DFT results

Co2FeHfB in P4/mmm by r2SCAN meta-GGA => mean Bader charge (Hf) 1.68 e, mean Bader charge (Fe) -0.20 e, mean Bader charge (Co) -0.44 e, mean Bader charge (B) -0.61 e